First-principles data

Formula, Space group, Case, Method, Result, experiment
delafossite copper scandium oxide, "R3̄m, rhombohedral", -, r2SCAN, ρ 4.59 g/cm³; energy relative to the most stable decomposition products 10 meV/atom; cohesive energy 5.99 eV atom⁻¹, -
hexagonal Y₅In₃, "P6₃/mcm, hexagonal", -, PBE, ρ 5.56 g/cm³; energy relative to the most stable decomposition products 19 meV/atom; cohesive energy 3.91 eV atom⁻¹; N(E_F) 1.39 per eV per atom, -
rhombohedral SrYPd₂, "R3, rhombohedral", -, LDA, ρ 6.89 g/cm³; N(E_F) 0.44 per eV per atom, -
orthorhombic LiCaN, "Pnma, orthorhombic", -, r2SCAN, ρ 2.39 g/cm³; energy relative to the most stable decomposition products -37 meV/atom; cohesive energy 3.59 eV atom⁻¹, -
orthorhombic ThNi, "Pnma, orthorhombic", -, PBE, ρ 11.16 g/cm³; energy relative to the most stable decomposition products 6 meV/atom; cohesive energy 5.96 eV atom⁻¹; N(E_F) 0.99 per eV per atom, -
GaAlP2, P-4m2, -, optB86b-vdW, ρ 3.20 g/cm³; energy relative to the most stable decomposition products 3 meV/atom, -
BaIr2Al4, I4/mcm, no spin, r2SCAN, ρ 8.19 g/cm³; cohesive energy 5.10 eV atom⁻¹; N(E_F) 0.397 per eV per atom, -
ThAgAu2, Pmmn, -, r2SCAN, ρ 13.98 g/cm³; cohesive energy 4.48 eV atom⁻¹; N(E_F) 0.567 per eV per atom, -
hexagonal AsSeI, "P6₃mc, hexagonal", -, vdW-DF3-opt2, ρ 5.43 g/cm³; energy relative to the most stable decomposition products 20 meV/atom, -
triclinic Re₃TeSe₄, "P1̄, triclinic", -, r2SCAN+rVV10, ρ 8.73 g/cm³; energy relative to the most stable decomposition products 4 meV/atom; cohesive energy 5.03 eV atom⁻¹, -
tetragonal potassium tetrafluoroaurate, "I4/mcm, tetragonal", -, r2SCAN, ρ 5.07 g/cm³; energy relative to the most stable decomposition products -109 meV/atom; cohesive energy 3.26 eV atom⁻¹, "density = 5.07 g/cm³ (KBrF4 type, powder, X-ray density)"
tetragonal YSbTe, "I4/mmm, tetragonal", -, r2SCAN+rVV10, ρ 6.68 g/cm³; energy relative to the most stable decomposition products 24 meV/atom; cohesive energy 4.50 eV atom⁻¹; N(E_F) 0.13 per eV per atom, -
hexagonal sodium hexafluorozirconate, "P6̄2m, hexagonal", -, PBEsol, ρ 4.09 g/cm³, -
alpha-magnesium bismuthide, -, -, r2SCAN, ρ 5.84 g/cm³; energy relative to the most stable decomposition products 7 meV/atom; cohesive energy 2.26 eV atom⁻¹, density = 5.945 g/cm³ (298 K)
KAuTe, P63/mmc, -, r2SCAN+rVV10, ρ 6.64 g/cm³; energy relative to the most stable decomposition products -46 meV/atom; cohesive energy 3.14 eV atom⁻¹; N(E_F) 0.02 per eV per atom, -
TaP2, C2/m, -, r2SCAN, ρ 8.44 g/cm³; energy relative to the most stable decomposition products -58 meV/atom; cohesive energy 5.65 eV atom⁻¹; N(E_F) 0.05 per eV per atom, density = 8.41 g/cm³ (NbAs2 type)
orthorhombic CdTaF₇, "Cmcm, orthorhombic", -, r2SCAN, ρ 4.66 g/cm³; energy relative to the most stable decomposition products 8 meV/atom; cohesive energy 4.85 eV atom⁻¹, -
D022-TiGa₃, "I4/mmm, tetragonal", -, r2SCAN, ρ 6.91 g/cm³; cohesive energy 3.70 eV atom⁻¹; N(E_F) 0.328 per eV per atom, -
orthorhombic Na₂NiO₂, "Cmc2₁, orthorhombic", -, r2SCAN, ρ 3.90 g/cm³; energy relative to the most stable decomposition products -54 meV/atom; cohesive energy 3.88 eV atom⁻¹, -
hexagonal strontium digallide, "P6/mmm, hexagonal", -, r2SCAN, ρ 4.90 g/cm³; cohesive energy 3.09 eV atom⁻¹; N(E_F) 0.385 per eV per atom, -
monoclinic Na₅IO₆, "C2/m, monoclinic", -, r2SCAN+rVV10, ρ 3.89 g/cm³; energy relative to the most stable decomposition products -199 meV/atom; cohesive energy 3.53 eV atom⁻¹, -
trigonal strontium metatantalate, "P3̄1m, trigonal", -, r2SCAN, ρ 6.98 g/cm³; energy relative to the most stable decomposition products 35 meV/atom; cohesive energy 7.09 eV atom⁻¹, -
fluorite-type PtAl2, Fm-3m, -, r2SCAN, ρ 8.04 g/cm³; energy relative to the most stable decomposition products -30 meV/atom; cohesive energy 5.25 eV atom⁻¹; N(E_F) 0.38 per eV per atom, density = 7.963 g/cm³ (X-ray)
trigonal Hf₂Tl₂B, "P3̄m1, trigonal", -, r2SCAN, ρ 12.64 g/cm³; energy relative to the most stable decomposition products 8 meV/atom; cohesive energy 4.97 eV atom⁻¹; N(E_F) 0.28 per eV per atom, -